We ran r²SCAN on Pb2 S3 Sn1(110) surface (space group I4/mmm) (film 11.9 angstroms in thickness) (remark: doubtful: it includes the strain energy of another functional's geometry) and found that its surface energy is 0.11 J/m2.